Computed values

interstitial O at an asymmetric Σ75 (3 $\bar{4}$ 0)/(2 $\bar{1}$1 10) GB in fcc Ir, 52.2°, site 2 of 132, sorted from most to least stable with an ML potential, 0.9 solute atoms nm⁻² / GGA-PBEsol (remark: not checked against measurements) / E$_{seg}$ relative to the most stable site in bulk Ir (negative if bound) -2.18 eV